When an O atom (bonded to 1 In and 3 Zn; 3.43 Å from the defect) at interstitial H (charge -1; as a hydroxyl; nearest metals Zn at 2.0 Å, Zn at 2.2 Å, Zn at 2.6 Å, In at 2.6 Å and Zn at 2.7 Å) in amorphous oxide of In and Zn in the atomic ratio 1:3 is calculated with LAK on r2SCAN geometries (remark: such values missed their lab check; a learned potential made the glass; it may ionize in a larger cell; metals trap two of the electrons, and in HSE06 such forms are almost never as stable as charge +1), the ¹⁷O quadrupolar coupling constant C_Q is -2.16 MHz. When an O atom (bonded to 1 In and 3 Zn; 3.73 Å from the defect) at an O vacancy (charge 0; the missing O was bonded to 1 In, 1 Ga and 2 Zn; nearest metals Ga at 1.7 Å, Zn at 1.7 Å, In at 1.8 Å, Zn at 2.3 Å and In at 3.4 Å) in amorphous indium gallium zinc oxide with an atomic ratio of In:Ga:Zn = 1:1:2 is calculated with LAK on r2SCAN geometries (remark: such values missed their lab check; a learned potential made the glass), the ¹⁷O quadrupolar coupling constant C_Q is -2.60 MHz. We ran HSE06 on r2SCAN geometries on an O atom (bonded to 4 In at 2.15 to 2.19 Å) in amorphous indium gallium zinc oxide with an atomic ratio of In:Ga:Zn = 4:1:1 (quenched structure 4, no defects) (remark: such values missed their lab check; a learned potential made the glass) and found that its ¹⁷O quadrupolar coupling constant C_Q is 1.35 MHz. When an O atom (bonded to 2 In, 1 Ga and 1 Zn; 3.96 Å from the defect) at interstitial H (charge -1; as H on metal; nearest metals Zn at 1.6 Å, In at 1.9 Å, Ga at 2.8 Å, In at 2.9 Å and In at 2.9 Å) in amorphous indium gallium zinc oxide with an atomic ratio of In:Ga:Zn = 1:2:1 is calculated with r2SCAN (remark: such values missed their lab check; a learned potential made the glass; usually not the lowest form at this charge), the ¹⁷O quadrupolar coupling constant C_Q is 2.85 MHz and the EFG asymmetry parameter η is 0.11. When an O atom (bonded to 1 In, 1 Ga and 1 Zn; 3.69 Å from the defect) at an O vacancy (charge 0; the missing O was bonded to 1 In and 2 Ga; nearest metals Ga at 1.9 Å, In at 2.2 Å, Ga at 3.0 Å, In at 3.0 Å and Zn at 3.5 Å) in amorphous-phase InGaZnO4 is calculated with r2SCAN (remark: such values missed their lab check; a learned potential made the glass; includes a lasting rearrangement of the glass), the ¹⁷O quadrupolar coupling constant C_Q is 4.00 MHz and the EFG asymmetry parameter η is 0.67. When an O atom (bonded to 2 In, 1 Ga and 1 Zn at 1.96 to 2.53 Å) in amorphous indium gallium zinc oxide with an atomic ratio of In:Ga:Zn = 5:1:3 (quenched structure 4, no defects) is calculated with r2SCAN with semicore states (remark: such values missed their lab check; a learned potential made the glass; the sign means little, as η is near 1), the ¹⁷O quadrupolar coupling constant C_Q is 2.68 MHz. When an O atom (bonded to 3 Ga; 3.52 Å from the defect) at interstitial H (charge +1; as a hydroxyl; nearest metals Ga at 2.5 Å, Ga at 2.6 Å, In at 2.7 Å, Ga at 2.7 Å and In at 2.9 Å) in amorphous oxide of In and Ga in the atomic ratio 1:2 is calculated with r2SCAN (remark: such values missed their lab check; a learned potential made the glass; includes a lasting rearrangement of the glass), the ¹⁷O quadrupolar coupling constant C_Q is 5.88 MHz and the EFG asymmetry parameter η is 0.63. We ran r2SCAN on an O atom (bonded to 2 In, 1 Ga and 1 Zn at 1.90 to 2.25 Å) in amorphous indium gallium zinc oxide with an atomic ratio of In:Ga:Zn = 2:2:1 (quenched structure 1, no defects) (remark: such values missed their lab check; a learned potential made the glass) and found that its ¹⁷O quadrupolar coupling constant C_Q is -2.50 MHz and its EFG asymmetry parameter η is 0.53. When an O atom (bonded to 2 In, 1 Ga and 1 Zn at 1.92 to 2.56 Å) in amorphous indium gallium zinc oxide with an atomic ratio of In:Ga:Zn = 2:1:1 (quenched structure 1, no defects) is calculated with HSE06 on r2SCAN geometries (remark: such values missed their lab check; a learned potential made the glass), the ¹⁷O quadrupolar coupling constant C_Q is 3.85 MHz. We ran LAK on r2SCAN geometries on an O atom (bonded to 2 Ga and 1 Zn; 3.41 Å from the defect) at interstitial H (charge -1; as H on metal; nearest metals Zn at 1.6 Å, Ga at 2.6 Å, Zn at 2.6 Å, Zn at 3.0 Å and Ga at 3.1 Å) in amorphous oxide of Ga and Zn in the atomic ratio 1:1 (remark: such values missed their lab check; a learned potential made the glass; usually not the lowest form at this charge; the sign means little, as η is near 1) and found that its ¹⁷O quadrupolar coupling constant C_Q is -4.69 MHz. When an O atom (bonded to 3 In and 1 Ga; 2.02 Å from the defect) at interstitial H (charge -1; as a hydroxyl; nearest metals Ga at 2.3 Å, In at 2.6 Å, Ga at 2.7 Å, In at 3.0 Å and Ga at 3.5 Å) in amorphous oxide of In and Ga in the atomic ratio 2:1 is calculated with HSE06 on r2SCAN geometries (remark: such values missed their lab check; a learned potential made the glass; it may ionize in a larger cell; metals trap two of the electrons, and in HSE06 such forms are almost never as stable as charge +1; includes a lasting rearrangement of the glass), the ¹⁷O quadrupolar coupling constant C_Q is -4.24 MHz. We ran HSE06 on r2SCAN geometries on an O atom (bonded to 2 In, 1 Ga and 1 Zn; 3.28 Å from the defect) at interstitial H (charge -1; as a hydroxyl; nearest metals In at 2.3 Å, Zn at 2.5 Å, In at 2.6 Å, Zn at 2.8 Å and In at 2.9 Å) in amorphous indium gallium zinc oxide with an atomic ratio of In:Ga:Zn = 4:2:3 (remark: such values missed their lab check; a learned potential made the glass; metals trap two of the electrons, and in HSE06 such forms are almost never as stable as charge +1; includes a lasting rearrangement of the glass; the sign means little, as η is near 1) and found that its ¹⁷O quadrupolar coupling constant C_Q is -2.22 MHz.